| crystal | method | remark | result |
|---|---|---|---|
| breakdown of CCHCHCHCCHC already adsorbed on iridium (111) into CCHCHCHC* and CHC* | harmonic transition-state theory on rev-vdW-DF2 | this method missed its lab check on barriers | log10 kf(200 °C) in s⁻¹ -2.0; log10 kf(300 °C) in s⁻¹ 0.9; log10 kf(400 °C) in s⁻¹ 3.0; log10(k_rev/s⁻¹) at 300 °C, per site at unit coverages 1.5 |
| the reaction cyclo[CCHCHCHCHCH]* + O* → cyclo[CCCHCHCHCH]* + OH* on Mo(321) | harmonic transition-state theory on RPBE//rev-vdW-DF2 | - | log10 of the site-normalized forward rate constant in s⁻¹ at unit coverages, 200 °C 1.4; log10 of the site-normalized forward rate constant in s⁻¹ at unit coverages, 300 °C 3.5; log10 of the site-normalized forward rate constant in s⁻¹ at unit coverages, 400 °C 5.0; log10(k_rev/s⁻¹) at 300 °C, per site at unit coverages 3.5 |
| cyclo[C(C(CH)(CH2))CH(O)CHC(C)CHCH](ads) + O(ads) → cyclo[C(C(C)(CH2))CH(O)CHC(C)CHCH](ads) + OH(ads) on Ru(0001) | harmonic transition-state theory on rev-vdW-DF2 | this method missed its lab check on barriers | log10 of the site-normalized forward rate constant in s⁻¹ at unit coverages, 200 °C -2.2; log10 of the site-normalized forward rate constant in s⁻¹ at unit coverages, 300 °C 0.5; log10 of the site-normalized forward rate constant in s⁻¹ at unit coverages, 400 °C 2.4; log10(k_rev/s⁻¹) at 300 °C, per site at unit coverages 4.5 |
| the reaction CHOH* → HCO* + H* on Rh(111) | harmonic transition-state theory on r2SCAN+rVV10//rev-vdW-DF2 | the same calculation in rev-vdW-DF2 missed its lab check on barriers; the slab's lower magnetic state isn't used | log10 kf(200 °C) in s⁻¹ 8.6; log10 kf(300 °C) in s⁻¹ 9.5; log10 kf(400 °C) in s⁻¹ 10.1; log10(k_rev/s⁻¹) at 300 °C, per site at unit coverages 3.3 |